We ran DFT-LDA on Be2Cl3I (Cm) (remark: doubtful) and found that its hole mass (harmonic mean over directions) is 3.482 m_e.
We ran MACE-MPA-0 (machine-learned potential) on Co2 Gd2 Mn1 (Immm) (remark: not the ground state) and found that its shear modulus (Hill average) is 26.05 GPa, its Young's modulus (Hill average) is 70.07 GPa, its Poisson's ratio (Hill average) is 0.345, its longitudinal speed of sound in a polycrystal is 3.549 km/s, its transverse speed of sound in a polycrystal is 1.728 km/s and its elastic Debye temperature is 218.4 K.
When Ca3 O7 Ti2 (I4/mmm) is calculated with rigid-ion Morse (force field), the volume is 12 Å³/atom.
When O6 Sc1 Sr2 Ta1 (I4/m) is calculated with MACE-MPA-0 (machine-learned potential), the energy of formation is -3.4 eV/atom.
We ran DFT (PBEsol) on In3BN3P (P3m1) (-1% biaxial strain in the (11-20) plane) and found that its energy relative to the unstrained cell is 2.492 meV/atom and its mean in-plane stress, positive in tension is -2.780 GPa.
When Al1 Li1 Se4 Zn2 (I-42m) is calculated with vdW-DF2, the energy of formation is -1.0 eV/atom.
We ran r2SCAN meta-GGA on C1 N3 Ta2 W2 (P3m1) and found that its volume is 11 Å³/atom.
When silver mercuric iodide (Ag2HgI4) (P-42m) is calculated with DFT-LDA, the energy of formation is -0.5 eV/atom.
We ran rSCAN on F6 Pb1 W1 (Fm-3m) and found that its volume is 22 Å³/atom.
We ran HSEsol on cubic K2LiAlH6 and found that its theoretical band gap is 3.3 eV.
When Hg2 Mg1 Se6 Zn3 (P3m1) is calculated with DFT (PBEsol) (remark: without LO-TO splitting), the top optical phonon is 307 cm-1.
We ran HSE06 hybrid DFT on Ba4 Se8 Si1 Sn1 (Pm) (lattice parameters set to Ba4SnSiS8 values) and found that its theoretical smallest direct gap is 2.329 eV.
We ran PET-OMAD-S (machine-learned potential) on MgHgTe2 (P-4m2) and found that its bulk modulus is 37 GPa.
We ran DFT (PBEsol) on Al5 Cu3 (P-6m2) and found that its phonon-limited resistivity at 300 K is 9 μΩ cm.
When Ag2 Cs1 O8 P2 Sc1 (P-3m1) is calculated with r2SCAN meta-GGA, the mean electron mass is 0.47 m_e.
We ran HSE06 hybrid DFT on MnAl (P4/mmm) (at 10 GPa) (remark: doubtful; without LO-TO splitting) and found that its top optical phonon is 327 cm-1.
We ran HSE06 hybrid DFT on Ag1 Mg1 O6 Se2 (C2/m) (+1.2% uniaxial strain parallel to [100]) and found that its theoretical band gap is 0.0 eV.
When La3YP4 (Pm-3m) is calculated with DFT (PBEsol), the energy of formation is -1.6 eV/atom.
We ran MACE-MPA-0 (machine-learned potential) on Ba1 S2 Sc2 Se2 (Cccm) and found that its lowest optical phonon at the zone centre (negative if imaginary) is 26.11 cm⁻¹.
When C2 F6 S1 (P2_1/m) (external pressure of 2 GPa) is calculated with DFT-LDA, the volume is 11 Å³/atom.
We ran r2SCAN meta-GGA on LuAlWO6 (P312) (on the lattice of LaAlWO6) and found that its lowest optical phonon at the zone centre (negative if imaginary) is -49.17 cm⁻¹, its mean electronic relative permittivity is 4.168, its long-wavelength refractive index (mean over directions) is 2.042 and its birefringence (extraordinary less ordinary index) is -0.074.
We ran PET-OMat-S (machine-learned potential) on Ti1 Zr1 (Pmma) and found that its volume is 20 Å³/atom.
We ran GW (G₀W₀@r2SCAN) on Na2ZnO2 (Ibam) and found that its theoretical band gap is 3.5 eV.
We ran rVV10 on Hf1 S2 Se2 V1 (C2/m) (remark: without LO-TO splitting) and found that its top optical phonon is 320 cm-1.
We ran MACE-MPA-0 (machine-learned potential) on Bi1 In1 O8 Ta2 (P-1) and found that its energy of formation is -2.5 eV/atom.
We ran r2SCAN meta-GGA on YScInN3 (I4mm) (+0.8% biaxial strain in the (001) plane) and found that its energy relative to the unstrained cell is 1.474 meV/atom and its mean in-plane stress, positive in tension is 2.461 GPa.
We ran HSE06 hybrid DFT on C1 N5 Ta5 V1 (P3m1) and found that its theoretical band gap is 0.0 eV.
When B2 Cu2 S1 Te3 (C2) is calculated with HSE06 hybrid DFT, the energy of formation is -0.1 eV/atom.
We ran r2SCAN meta-GGA on Zn3CdSSe2Te (P1) (+1.6% uniaxial strain along [001]) and found that its energy relative to the unstrained cell is 1.340 meV/atom and its uniaxial stress, positive in tension is 1.095 GPa.
We ran HSE06 hybrid DFT on C1 Ti1 Zr1 (P3m1) and found that its theoretical band gap is 0.0 eV.
We ran DFT (PBEsol) on zinc monoselenide (ZnSe) (under uniaxial strain of +3% in the [001] direction, other dimensions fixed) and found that its lowest optical phonon at the zone centre (negative if imaginary) is 197.6 cm⁻¹.
We ran PET-OMAD-S (machine-learned potential) on Mg3 Se4 Zn1 (P-43m) and found that its bulk modulus is 49 GPa.